Task: estimate the TASK result for Cu interstitial near the amorphous HfO2/amorphous In3GaZn2O8 interface (0.5 Å deep in a-In3GaZn2O8 from interface 2, coordination 4 O + 1 Zn (q = +3), 2 O + 1 Zn (q = +1)) (remark: one site in one model; the glass itself may hold the carrier; includes a wider rearrangement of the stack; not converged with the cell's size).
Answer: thermodynamic charge-state transition energy (+3/+2) measured from the valence band top of amorphous In3GaZn2O8 0.17 eV

Q: What does TASK give for Zn_Al defect near the interface between amorphous Al2O3 and the amorphous In3GaZn2O8 beneath it (a-Al2O3 side, 1.3 Å from interface 1, site with 4 O nearest neighbors) (remark: one site in one model; one charge is only metastable; the glass itself may hold the carrier; includes a wider rearrangement of the stack; involves a charge at which the stack's own anions bond to each other; the same calculation in HSE06 missed its lab check)?
A: The thermodynamic charge-state transition energy (+1/0) measured from the valence band top of amorphous In3GaZn2O8 is -0.33 eV and the thermodynamic charge-state transition energy (+1/-1) measured from the valence band top of amorphous In3GaZn2O8 is -0.10 eV.